Simulation summary

compound	symmetry	method	near-Fermi-level density of states (DOS, window half-width ≈ 0.2 eV) [states/eV per atom]
Zn3Ag3Al2	P-62m	BEEF-vdW	0.330